First-principles data

Within DFT-HSE06, tetragonal Ag2BaGeS4 (space group I-42m, No. 121) is found to have a formation energy from the elements of -0.9 eV per atom.
monoclinic SnHoNaGeTe4 (space group P2/m, No. 10) was studied in r²SCAN+rVV10, where its formation energy from the elements equals -0.8 eV per atom.
Within DFT-HSE06, Mg2Zn2Ta2O9 (space group P-3c1) is found to have a calculated energy gap of 5.0 eV.
Within DFT-r2SCAN, a (110) slab of triclinic titanium tin osmium oxide Ti15Sn4OsO40 (space group P-1, No. 2) is found to have a surface energy σ of 1.1 J m⁻².
Within r²SCAN+rVV10, monoclinic Na5InC12(BH4)2 (space group P2_1/m, No. 11) is found to have a K0 of 60 GPa.
Within DFT-r2SCAN, Ti8AlSi3 (space group P422) is found to have a formation energy from the elements of -0.6 eV per atom.
Within r²SCAN+rVV10, tetragonal Al4Cs2Sb3Te2I (space group P-4m2, No. 115) is found to have a mass density of 4.53 g/cc, an energy relative to competing phases of 24 meV/atom and a cohesive energy of the solid of 3.34 eV per atom.
Within DFT-r2SCAN, the (011) surface of Sr2Pd2Zn (space group Immm) is found to have a surface energy σ of 0.7 J m⁻².
LiBeN (space group Cmce) was studied in DFT-r2SCAN, where its formation energy from the elements equals -0.9 eV per atom.
Within DFT-r2SCAN, rhombohedral Ti8Ga2C4Bi3 (space group R3, No. 146) is found to have a mass density of 6.76 g/cc, an energy relative to competing phases of 14 meV/atom, a cohesive energy of the solid of 5.43 eV per atom and a total density of states (TDOS) at EF of 0.39 per eV per atom.
Within r²SCAN+rVV10, a (102) slab of monoclinic actinium magnesium hafnium telluride Ac2MgHfTe6 (space group P2_1/c, No. 14) is found to have a surface energy σ of 0.5 J m⁻².
tetragonal neodymium cadmium telluride Nd5CdTe4 (space group I4/m, No. 87) was studied in r²SCAN+rVV10, where its mass density equals 7.07 g/cc, its energy relative to competing phases equals 2 meV/atom and its total density of states (TDOS) at EF equals 0.39 per eV per atom.
Within DFT-r2SCAN, the (010) surface of Ni5PtN2 (space group Cmmm) is found to have a surface energy σ of 1.0 J m⁻².
A (100) slab of triclinic ReTa2RhBi12O28 (space group P1, No. 1) was studied in DFT-r2SCAN (remark: may be polar), where its surface energy σ equals 0.6 J m⁻².
Within DFT-r2SCAN, orthorhombic cesium magnesium aluminum hydride CsMgAlH6 (space group Imma, No. 74) is found to have a shear modulus μ of 27 GPa and an E-modulus of 65 GPa.
monoclinic copper germanate (CuGeO3) (space group C2/m, No. 12) was studied in r²SCAN+U+rVV10, where its maximum on-site magnetic moment equals 0.74 μB, its volume magnetization μ0M equals 0.00 T and its energy change from FM to the most stable non-FM ordering equals -12 meV per magnetic atom.
hexagonal Lu-Tc compound LuTc2 (space group P6_3/mmc, No. 194) was studied in DFT-r2SCAN, where its mass density equals 11.65 g/cc, its energy relative to competing phases equals -143 meV/atom, its cohesive energy of the solid equals 5.90 eV per atom and its total density of states (TDOS) at EF equals 1.08 per eV per atom.
monoclinic Cs5As3O10 (space group C2, No. 5) was studied in r²SCAN+rVV10, where its mass density equals 4.39 g/cc, its energy relative to competing phases equals 8 meV/atom and its cohesive energy of the solid equals 4.14 eV per atom.
Within DFT-r2SCAN, the (001) surface of V2Re (space group P42/mnm) is found to have a surface energy σ of 2.9 J m⁻².
HgCd3Te2Se2 (space group Pmn21) was studied in r²SCAN+rVV10, where its shear modulus μ equals 13 GPa and its E-modulus equals 36 GPa.
Within r²SCAN+rVV10, trigonal Na2C13(BH4) (space group P3, No. 143) is found to have a formation energy from the elements of -0.1 eV per atom.
Within DFT-r2SCAN, tetragonal Fe-Co-Al compound FeCo3Al2 (space group P4/mmm, No. 123) is found to have a K0 of 189 GPa.
monoclinic AlZnCdAsSe2 (space group P2, No. 3) was studied in DFT-r2SCAN, where its shallow-donor binding energy in the hydrogenic effective-mass approximation equals 16.5 meV, its donor Bohr radius equals 42.0 Å and its static relative permittivity εr screening a point charge equals 10.4.
Within DFT-r2SCAN, cubic Hf-Cu-Ga compound HfCuGa (space group F-43m, No. 216) is found to have a shear modulus μ of 74 GPa and an E-modulus of 187 GPa.
Within DFT-r2SCAN, orthorhombic magnesium zinc sulfide Mg2ZnS3 (space group Cmc2_1, No. 36) is found to have a formation energy from the elements of -1.4 eV per atom.
tetragonal cesium tin iodide (CsSnI3) (space group P4/mbm, No. 127) was studied in r²SCAN+rVV10, where its shear modulus μ equals 8 GPa and its E-modulus equals 22 GPa.
A (-111) slab of triclinic tellurium chloride pentafluoride (TeClF5) (space group P1, No. 1) was studied in r²SCAN+rVV10, where its surface energy σ equals 0.1 J m⁻².
Within DFT-r2SCAN, tetragonal ordered Hg0.5Cd0.25Zn0.25S (space group I-42m, No. 121) is found to have a mass density of 6.10 g/cc, an energy relative to competing phases of 24 meV/atom and a cohesive energy of the solid of 2.45 eV per atom.
A dilute Sb solute in W16Mo15Sb (space group Immm) was studied in DFT-r2SCAN (remark: with the Sb on W), where its impurity solution enthalpy equals 1.31 eV, its E_sol(dopant) at the solubility limit equals 1.31 eV, its ΔV per solute atom equals 3.6 Å³ and its binding energy E_bind between a dopant atom and a vacancy equals 1.01 eV.
The (310) surface of RbWO3 (space group Pm-3m) was studied in r²SCAN+rVV10, where its surface energy σ equals 1.2 J m⁻².
Ac4Be3O9 (space group R3) was studied in DFT-r2SCAN, where its volume per atom equals 14 Å^3/atom.
Within DFT-r2SCAN, orthorhombic cobalt monosilicide (CoSi) (space group Pnma, No. 62) is found to have a formation energy from the elements of -0.4 eV per atom. In the lab, CoSi (FeSi type, P213) shows a formation enthalpy of -24 kcal/mol.